Computed values

With hybrid DFT (HSE06), we obtain for a Fe2La3B2N3(100) slab (I4/mmm) (3.6 Å thin film) a density of states within about 0.2 eV of the Fermi level of 0.279 states/eV per atom, a spin polarisation near the Fermi level of 31.11 % and a largest spin moment on one atom of 3.021 μB. With hybrid DFT (HSE06), we obtain for UPO4Cl (Cmcm) a net moment of 0.29 μB per atom. With OFR2, we obtain for Au5LuY2 (Amm2) a density of states within about 0.4 eV of the Fermi level of 0.532 states/eV per atom. With DFT (r2SCAN), we obtain for a neutral tellurium self-interstitial in Cd5MgTe6 (R3) (24-atom cell, μ_i = μ_i(pure element)) a defect formation energy of 1.59 eV. With DFT-PBEsol, we obtain for a neutral vacancy on the tantalum sublattice in IrTaSr (P4/nmm) (24-atom cell, μ_i = μ_i(pure element)) a defect formation energy of 2.51 eV. Calculations on a neutral vacancy on the germanium sublattice (site 1 of 4) in Ba3Ge4 (Cmmm) (simulation box of 28 atoms) with AM05 yield a calculated gap between filled and empty levels of 0.000 eV. With r2SCAN-L, we obtain for ordered InAs0.6P0.2Sb0.2 (P1) (remark: doubtful: the gap is so narrow that the bands may be crossed or inverted) a calculated band gap of 0.08 eV. Calculations on a neutral vacancy on the bismuth sublattice in BiCuSrS3 (Cmcm) (simulation box of 36 atoms) with DFT (r2SCAN) yield a net spin moment of the cell of 3 μB and a largest spin moment on one atom of 0.282 μB. With vdW-DF3-opt2, we obtain for PdCuLaSb2 (P4/nmm) a density of states within about 0.4 eV of the Fermi level of 0.412 states/eV per atom. Calculations on TaTiN (P3m1) with DFT (LDA) yield a density of states within about 0.4 eV of the Fermi level of 0.355 states/eV per atom. Calculations on a neutral lanthanum self-interstitial in La4GeP2Se (P2/m) (simulation box of 32 atoms) with DFT (r2SCAN) yield a largest shift of a host atom of 0.374 Å. Calculations on Rb substituting for K (12-fold site) in K3CrO8 (I-42m) (1 in 6) with B3PW91 yield a calculated widest gap near the Fermi level of 4.177 eV, a calculated gap between filled and empty levels of 4.177 eV, a net spin moment of the cell of 2 μB and a largest spin moment on one atom of 1.311 μB. Calculations on substitutional arsenic on the tellurium site (site 4 of 4) in ordered CdS0.2Te0.8 (Cm) (1 out of 12) with PET-MAD-S 1.6 (machine-learned potential) yield a substitution energy of 1.17 eV. Calculations on substitutional nitrogen on the oxygen site (2-fold site) in alpha-UH2O4 (1 out of 24) with BEEF-vdW yield a net spin moment of the cell of 0.998 μB and a largest spin moment on one atom of 0.542 μB. With SOGGA, we obtain for substitutional silver on the cadmium site in Bi2Cd (I4_122) (1 out of 8) (remark: doubtful: it includes the strain energy of another functional's geometry) a substitution energy of 0.56 eV. With DFT (r2SCAN), we obtain for substitutional tin on the cobalt site in AlCo2Si2 (P-3m1) (1 out of 12) a substitution energy of 4.51 eV.